tetragonal WB by optB88-vdW (remark: doubtful: it includes the strain energy of another functional's geometry) -> formation energy -0.32 eV atom⁻¹ [measured: formation enthalpy = -17 kcal/mol, or -0.369 eV/atom (298 K)]
Nb2Ta8Zr in C2/m by PET-MAD-S 1.6 (machine-learned potential) -> GH 27.72 GPa, Young's modulus E in the Hill approximation 77.30 GPa, polycrystalline Poisson's ratio ν (Hill average) 0.394, longitudinal sound velocity vl (polycrystalline) 3.368 km/s, aggregate shear-wave velocity VS 1.407 km/s, θD^el 178.8 K
Hf4C2AsTe in P-6m2 by SevenNet-l3i5 (machine-learned potential) -> c44 66.16 GPa, polycrystalline Poisson's ratio ν (Hill average) 0.329, longitudinal sound velocity vl (polycrystalline) 4.664 km/s, aggregate shear-wave velocity VS 2.353 km/s, θD^el 306.4 K
Ti3Cu2O8 in C2/m, neutral Li at an interstitial site, supercell size: 26 atoms by M08-SO (remark: not the ground state; doubtful) -> calculated largest eigenvalue gap in the neighborhood of the Fermi level 4.257 eV, calculated E_gap (HOMO-LUMO) 4.257 eV
AgPt2 in P-3m1, (0001) slab, 14.0 Å thin film by optB88-vdW -> calculated band-gap energy 0.00 eV
AuPd8Y3 in Cm, Ag dopant on a Pd site (site 4 of 4), 1 out of 24 by WC (remark: doubtful: it includes the strain energy of another functional's geometry) -> substitution energy 0.67 eV
Au16Pt3PdU4 in P-43m by DFT-PBEsol -> near-Fermi-level density of states (DOS, window half-width ≈ 0.4 eV) 1.698 states/eV per atom, spin polarization near the Fermi level 68.13 %, largest local spin magnetic moment μ_spin 2.098 μ_B
D1a Ni4W by LAK -> near-Fermi-level density of states (DOS, window half-width ≈ 0.4 eV) 0.958 states/eV per atom
TiCsSeS2 in P-1, (110) slab, 10.3 Å thin film by DFT (LDA) -> electron affinity 3.74 eV
Zn2WTi5 in I4/mmm, (100) slab, 11.3 Å thin film by BEEF-vdW -> calculated band-gap energy 0.00 eV
tetragonal TiPbO3 in P4mm, Ir dopant on a Pb site, 1 out of 8 by DFT (r2SCAN) (remark: doubtful: the run may have ended in a false, metastable or unconverged electronic or spin state) -> largest local spin magnetic moment μ_spin 0.580 μ_B
Sn4GeSe10 in P-3m1 by B3LYP+SOC -> calculated largest eigenvalue gap in the neighborhood of the Fermi level 1.134 eV, calculated E_gap (HOMO-LUMO) 1.134 eV